Calculated properties

Sr2CoTcO6 [P-1] | r2SCAN+U | splitting between the top valence band and the next same-spin band 0.68 eV
Na2LiMoCl6 [R3] | r2SCAN+U | in-plane (ab) electron effective mass 6.4 m0 | effective mass of electrons along the crystallographic c axis 2.5 m0
LiSr₃TcO₆ [R3̄c, #167] | r2SCAN | ΔH_f -2.58 eV/atom
In2NpCl8 [C2/m] | r2SCAN+rVV10 | theoretical min. direct gap 1.42 eV
ordered Zr₀.₅Ti₀.₅Zn [P4/mmm, #123] | r2SCAN | 4d orbital population per Zr atom (occupied states) 3.6 | occupied Zr 4d band center relative to the Fermi level -1.65 eV | 3d orbital population per Ti atom (occupied states) 3.2 | occupied Ti 3d band center relative to the Fermi level -1.43 eV | 3d orbital population per Zn atom (occupied states) 9.9 | occupied Zn 3d band center relative to the Fermi level -7.30 eV
SrBiGaO₅ [C2/c, #15] | r2SCAN | strontium electric field gradient (V_zz) 13.0 ×10²¹ V/m² | asymmetry parameter of the electric field gradient at Sr 0.26 | magnitude of the Sr quadrupole coupling constant 96.0 MHz | highest NQR transition frequency for Sr 15.9 MHz | bismuth electric field gradient (V_zz) -7.25 ×10²¹ V/m² | asymmetry parameter of the electric field gradient at Bi 0.91
K₃Na₂TlF₆ [C2/m, #12] | HSE06 | theoretical min. direct gap 4.91 eV | theoretical E_g^SOC 4.66 eV | theoretical smallest same-k valence-to-conduction gap with SOC 4.66 eV
MgNbZn₆ [P4/mmm, #123] | r2SCAN | volume-normalized absorption cross section of a small nanosphere in water (400–700 nm) 10 μm²/μm³ | volume-normalized absorption cross section of a small nanosphere in water (700–1350 nm) 4.4 μm²/μm³